Task: estimate the r2SCAN on r2SCAN+rVV10 geometries result for a surface N atom (bonded to 3 Si, and to Hf of the adsorbate; 0.3 Å below the adsorbate-free surface's top heavy atom) beside reacted HfCl4 (split into Cl2Hf (on N and Si) and 2 × Cl (on Si)) on clean β-Si$_{3}$N$_{4}$(10$\bar{1}$0) surface (coverage 0.76 per nm²) (remark: other products may be lower).
Answer: Bader charge of N (ground state) -2.28 e and Bader charge of N (with the core hole, counting its charge) -1.73 e